{"formula": "Pt4AsTe3", "sg": "No. 166", "xc": "r²SCAN", "total magnetic moment per atom [μB/atom]": 0.00}
{"formula": "Ta4V3WSi16 (tantalum vanadium tungsten silicide)", "sg": "No. 16", "xc": "r²SCAN", "total magnetic moment per atom [μB/atom]": 0.00}
{"formula": "Sn2P2S6", "sg": "Pc", "xc": "r²SCAN+rVV10", "total magnetic moment per atom [μB/atom]": 0.00}
{"formula": "Ta2O4(CO3)", "sg": "No. 10", "xc": "r²SCAN", "total magnetic moment per atom [μB/atom]": 0.00}